## praseodymium rhodium silicide PrRhSi2 [Cmcm, No. 63]
r2SCAN results
E_f: -0.98 eV per atom

## titanium tin carbide Ti3SnC [Pm-3m, No. 221]
r2SCAN results
E_f: -0.65 eV per atom

## cesium gold tin selenide CsAuSnSe3 [C2/m, No. 12]
r2SCAN+rVV10 results
E_f: -0.69 eV per atom

## Sc-Fe-Al compound Sc2FeAl8 [P4/mmm, No. 123]
r2SCAN results
E_f: -0.41 eV per atom

## MgInPSe [R3m, No. 160]
r2SCAN+rVV10 results
E_f: -0.84 eV per atom

## Li2CdSiTe4 [I-4]
r2SCAN+rVV10 results
E_f: -0.61 eV per atom

## In2SbP [P-4m2, No. 115]
r2SCAN+rVV10 results
E_f: -0.23 eV per atom

## terbium palladium germanide TbPd2Ge [Pnma, No. 62]
r2SCAN results
E_f: -0.95 eV per atom

## gadolinium aluminum nitride Gd3AlN [Pm-3m, No. 221]
r2SCAN results
E_f: -0.95 eV per atom

## ZrHg [P4/mmm]
r2SCAN results
E_f: -0.25 eV per atom

## indium gallium phosphide In7GaP8 [F-43m, No. 216]
r2SCAN+rVV10 results
E_f: -0.36 eV per atom

## molybdenum osmium boride Mo2OsB2 [P4/mbm, No. 127]
r2SCAN results
E_f: -0.27 eV per atom

## PrIrCl [P-3m1]
r2SCAN+rVV10 results
E_f: -1.58 eV per atom

## AgMnO4 [P21/c]
r2SCAN results
E_f: -0.99 eV per atom

## scandium bismuth oxide Sc2BiO [P4/nmm, No. 129]
r2SCAN results
E_f: -2.00 eV per atom

## cesium zinc zirconium selenide Cs2ZnZrSe4 [Fddd, No. 70]
r2SCAN results
E_f: -1.42 eV per atom

## Sc3O4Br [Cmcm, No. 63]
r2SCAN results
E_f: -3.53 eV per atom

## magnesium molybdenum oxide Mg3MoO6 [R3, No. 146]
r2SCAN+rVV10 results
E_f: -2.71 eV per atom

## beryllium arsenide [I4_1/acd, No. 142], no spin
r2SCAN+rVV10 results
E_f: -0.17 eV per atom

## Rb2GeTeO6 [Imma, No. 74]
r2SCAN results
E_f: -1.46 eV per atom

## LiBa2Zn16 [R3m]
r2SCAN+rVV10 results
E_f: -0.16 eV per atom

## TlIn2GaTe4 [I222]
HSE06 results
E_f: -0.42 eV per atom

## strontium silver arsenide SrAgAs [P6_3/mmc, No. 194]
r2SCAN results
E_f: -0.93 eV per atom

## La2HgO2S2 [C2/m, No. 12]
r2SCAN results
E_f: -2.56 eV per atom

## lithium magnesium silicide Li2Mg3Si2 [R-3m, No. 166]
r2SCAN+rVV10 results
E_f: -0.20 eV per atom

## Sn7SiO16 [C2, No. 5]
r2SCANh results
E_f: -1.93 eV per atom

## Sn2Sb2Se5 [Pnma, No. 62]
r2SCAN+rVV10 results
E_f: -0.35 eV per atom
experiment: Sn2Sb2Se5 (phase not stated): formation enthalpy = -338.6 kJ/mol (298 K, EMF)

## Pd2SbTe [P-6m2, No. 187]
r2SCAN+rVV10 results
E_f: -0.40 eV per atom

## Hf5BN4 [I4/m]
r2SCAN+rVV10 results
E_f: -1.79 eV per atom

## Ba24Bi15O60(AsO4) [R3m, No. 160]
r2SCAN results
E_f: -1.95 eV per atom

## CaRu4Bi12 [Im-3]
r2SCAN results
E_f: -0.03 eV per atom

## monoclinic zirconia [P2_1/c, No. 14], no spin
r2SCAN0 results
E_f: -3.83 eV per atom
experiment: ZrO2 (baddeleyite, P21/c): formation enthalpy = -258.2 kcal/mol